Computed values

r2SCAN ΔSCF on r2SCAN+rVV10 geometries predicts that an N atom (bonded to 3 Si, and to Ti of the surface) of intact adsorbed trisilylamine on hydroxylated anatase TiO2(001), with 4.7 terminal OH per nm² (coverage 0.78 per nm²) (remark: its lab check passed, but had no case like this; the real surface's full reconstruction is left out) has a core-level N 1s binding energy (from the vacuum level of the adsorbate-free surface, calibrated to one measured line) of 403.11 eV. rev-vdW-DF2 gives an ordered monolayer of the sulfonic acid C18H38O3S (R-SO3H → RSO3* + H*, R = octadecyl, H* on a surface anion) on clean monoclinic ZrO2(001) (2.48 molecules/nm², 2 per cell) (remark: this kind of calculation missed its lab check; such changes were mostly too negative; the surface may rebuild to a lower form; includes a rearrangement of the surface) a change in work function on coating (the step in the vacuum level, with no band bending) of -1.03 eV. r2SCAN with half a core hole gives an O atom (neighbours In at 2.12 Å (which has 5 O), In at 2.13 Å (5 O), In at 2.42 Å (5 O), In at 2.49 Å (6 O); 2.44 Å from the defect) at an O vacancy (charge +2; the missing O was bonded to 4 In; nearest metals In at 2.4 Å, In at 2.4 Å, In at 2.7 Å, In at 2.9 Å and Zn at 3.6 Å) in amorphous In-Zn-O with In:Zn = 2:1 (remark: such values missed their lab check; a learned potential made the glass) a shift of the onset of the O K-edge absorption (relative to the same atom without the defect) of -0.17 eV and a shift of the centroid of the O K-edge absorption (relative to the same atom without the defect) of -0.37 eV. HISS gives fluorine substituting for oxygen in amorphous gallium zinc oxide with Ga:Zn = 1:1 (in place of an O atom that had three Ga nearest neighbors at 1.85, 1.86 and 1.87 Å) (remark: a learned potential made the glass; not checked against measurements; one site in one model; the ion has left its site, so it's more like an interstitial near a neutral vacancy; includes a lasting rearrangement of the glass) a transition level below conduction band (+1/-1) of 0.11 eV. PBE0-D3(BJ)/SMD//B3LYP-D4 gives the aqueous cleavage of the Si-N bond of SiF3-NHSiH3 (a cluster model of silicon nitride) by acid hydrolysis with H3O⁺ (6 further explicit waters, etchant at 1 mol/L, associative path) (remark: this method missed its lab check) a Gibbs energy of the reactant complex relative to the separated reactants (25 °C) of 28.2 kJ/mol, a Gibbs energy of the first transition state relative to the separated reactants (Si-O forms, 25 °C) of 38.6 kJ/mol, a Gibbs energy of the first intermediate relative to the separated reactants (adduct, 25 °C) of 21.7 kJ/mol, a Gibbs energy of the second transition state relative to the separated reactants (H transfer, 25 °C) of 23.4 kJ/mol, a Gibbs energy of the second intermediate relative to the separated reactants (adduct, 25 °C) of 18.3 kJ/mol and a Gibbs energy of the third transition state relative to the separated reactants (H transfer, 25 °C) of 17.6 kJ/mol. rev-vdW-DF2 predicts that AlH(CH3)2* on Al-terminated RuAl(100) precovered by PF3* at 1.9 nm⁻² (slab cell with a surface area of 1.07 nm²) (remark: it may split as it lands) has a shortest bond from adsorbate Al to surface Al of 2.61 Å, a shortest bond from adsorbate Al to surface Ru of 2.65 Å, a shortest bond from adsorbate C to surface Al of 2.21 Å, a shortest bond from adsorbate H to surface Al of 1.74 Å, a longest Al-C bond length within the adsorbate of 2.13 Å and a Al-H bond length within the adsorbate of 1.77 Å. ωB97M-V/SMD//B3LYP-D4 predicts that the aqueous cleavage of the Si-Si bond of SiH2(SiH3)-SiH3 (a cluster model of silicon) by HF2⁻ (2 further explicit waters, etchant at 1 mol/L, associative path) (remark: this method missed its lab check; the change with temperature is unreliable) has a Gibbs energy barrier at 80 °C (largest rise from the reactants or any minimum reached first) of 104.8 kJ/mol and a log10 of the Eyring rate per bond in s⁻¹ (80 °C, 1 mol/L of etchant) of -2.6. r2SCAN gives an NbOI2-type monolayer of NbOClI (Cl above, I below) (uniform polarization reversal at fixed lattice) (remark: not checked against measurements) a switching barrier of 23.23 meV per 8-atom cell. rev-vdW-DF2 predicts that adsorbed WO(C2H4)Cl3 on W(110) (remark: some starts fell apart, so it may be short-lived) has a work function change on adsorption (one adsorbate per 1.14 nm²) of 0.08 eV. r2SCAN predicts that interstitial O in ZrC (Fm-3m) (most stable site, O takes a site of C and pushes that atom out, O next to 6 Zr and 1 C, host C displaced off the lattice sites, O taken from O2 gas) (remark: not checked against measurements) has a solution energy (without zero-point energy) of -1.34 eV and a solution energy (with zero-point energy) of -1.33 eV. RPBE at r2SCAN's lattice predicts that Li incorporated on the Hf sublattice in monoclinic hafnium(IV) oxide (P2_1/c) (charge -1, C1 symmetry, local vibrational mode: the only one, mainly a stretch of O-O) (remark: its lab check passed, but had no case like this; may lie within the host's longitudinal optical band) has a harmonic wavenumber of 837 cm-1. r2SCAN on r2SCAN+rVV10 geometries gives the reaction Ge-Ge + HF → Ge-F + H-Ge of one molecule with one Ge-Ge bond in glassy GeSe (single site chosen for a low-energy TS: bond length 2.59 Å, Ge under attack bound to 2 Se and 1 Ge, departing Ge bound to 3 Se and 1 Ge with angles of 107°, 116° and 122° to that bond) (remark: the same calculation in r2SCAN+rVV10 missed its lab check on reaction energies; a learned potential made the glass) a reaction energy (from the free gas and the empty glass, negative if favourable) of -0.13 eV. LDA + Kubo-Greenwood on PBEsol geometries gives randomly distributed substitutional Mn on Mo sites in cubic Mo (molybdenum) (Im-3m) (3.0 defects per 100 lattice sites, initialized ferromagnetically, no phonons, orientationally averaged) (remark: the extrapolation to zero broadening is over 20% unsure; functionals differ widely on it) a residual resistivity of one spin channel alone (spin parallel to the starting moments) of 24 μΩ cm and a residual resistivity of one spin channel alone (spin antiparallel to the starting moments) of 1.5 μΩ cm. r2SCAN+rVV10//rev-vdW-DF2 gives the reaction CHCCHCHCC* → CCHCHCC* + CH* on Al-terminated D0₂₃-ZrAl3(110) (remark: the same calculation in rev-vdW-DF2 missed its lab check) an activation barrier from the adsorbed reactant of 1.13 eV. HSE06 ΔSCF on r2SCAN geometries gives an O atom (of a hydroxyl; neighbours Ga at 2.02 Å (which has 5 O), Ga at 2.04 Å (5 O); H at 0.967 Å; 0.97 Å from the defect) at interstitial H (charge -1; as a hydroxyl; nearest metals Ga at 2.4 Å, Ga at 2.5 Å, Ga at 2.9 Å, Ga at 3.0 Å and Ga at 3.2 Å) in amorphous Ga-Zn-O with Ga:Zn = 5:1 (remark: a learned potential made the glass; metals trap two of the electrons; includes a lasting rearrangement of the glass; without the cell's charged background, about 0.2 eV higher per unit of positive charge) a core-level O 1s binding-energy shift (relative to its element's mean in the defect-free film) of 0.40 eV. r2SCAN with semicore states predicts that an O atom (bonded to 1 In, 1 Ga and 2 Zn at 1.83 to 2.29 Å) in amorphous indium gallium zinc oxide with an atomic ratio of In:Ga:Zn = 3:2:1 (sample 3, generated by quenching, no defect introduced) (remark: such values missed their lab check; a learned potential made the glass) has a quadrupole coupling C_Q of ¹⁷O of -2.66 MHz.